* amorphous InGaZnO$_{4}$ (a-InGaZnO$_{4}$), O atom (bonded to 1 In and 2 Ga at 1.86 to 2.33 Å), defect-free, melt-quenched sample 8: HSE06 on r2SCAN geometries (remark: such values missed their lab check; a learned potential made the glass) ¹⁷O quadrupolar coupling constant C_Q 6.34 MHz